Compound	Symmetry	Case	Method	Remark	Result
Mo$_3$Ta$_5$	P4/mmm	-	r2SCAN+SOC	-	volume 17 Å³ per atom
La$_3$O$_{10}$Pd$_4$Y	Pm	-	r²SCAN	-	mean distance from La to its 8 nearest neighbours 2.546 Å; mean distance from Y to its 8 nearest neighbours 2.463 Å
Sr2Mg3O5	Immm	+0.8% uniaxial strain along [001]	r²SCAN	-	energy relative to the unstrained cell 0.499 meV/atom; uniaxial stress, positive in tension 1.535 GPa
CoCrMnSi	F-43m	-	SevenNet-0 (machine-learned potential)	-	shear modulus (Hill average) 39.19 GPa; Young's modulus (Hill average) 109.5 GPa; elastic constant C11 205.7 GPa; elastic constant C12 164.0 GPa; elastic constant C44 59.70 GPa; Poisson's ratio (Hill average) 0.397
Sn2Ge3S2Se3	R3m	at 0.5 GPa	PBEsol	-	volume 22 Å³ per atom
Al$_2$InNP$_2$	I-4m2	+0.75% shear strain between [100] and [001]	PET-OMAD-S (machine-learned potential)	-	mean lattice thermal conductivity at 300 K 12.41 W/(m K); lattice thermal conductivity across the c axis at 300 K 15.60 W/(m K); mean lattice thermal conductivity at 300 K with a single isotope of each element 12.43 W/(m K)
AgBO$_2$	C2/c	-	MGGAC	-	hole mass (harmonic mean over directions) 1.936 m_e
GeSe$_4$Sr$_2$	P2$_1$/m	-	LDA	doubtful: it includes the strain energy of another functional's geometry	formation energy -1.3 eV per atom
Ge$_2$SSn$_2$Te$_3$	R3m	+3% biaxial strain in the (0001) plane	r²SCAN	-	volume 29 Å³ per atom
Ba$_3$S$_4$Sn	Pmm2	at 4 GPa	HSE12s+SOC	-	calculated smallest direct gap 1.535 eV
SbSe$_2$Y$_3$	Immm	-	MACE-MPA-0 (machine-learned potential)	-	formation energy -1.6 eV per atom
AgCuRb$_2$Te$_2$	P-6m2	-	evGW@r2SCAN	-	calculated smallest direct gap 1.467 eV